First-principles data

compound  method  remark  result
one W atom adsorbed on the Au(111) slab with an applied equibiaxial tensile strain of 3%  transition-state theory on PBEsol with r2SCAN+rVV10's prefactor  not checked against measurements; the adatom is metastable, as it's lower once it enters or rearranges the surface  rate per path of hopping in the easiest direction (25 °C) 1.8e+07 s⁻¹; rate per path of hopping in the easiest direction (100 °C) 2.1e+08 s⁻¹; rate per path of hopping in the easiest direction (250 °C) 3.3e+09 s⁻¹; rate per path of hopping in the easiest direction (400 °C) 1.5e+10 s⁻¹
isolated Ru adatom on Pt(111) under 3% biaxial compressive strain  transition-state theory on RPBE with r2SCAN+rVV10's prefactor  not checked against measurements  rate per path of hopping in the easiest direction (25 °C) 6.4e+09 s⁻¹; rate per path of hopping in the easiest direction (100 °C) 2.1e+10 s⁻¹; rate per path of hopping in the easiest direction (250 °C) 8.3e+10 s⁻¹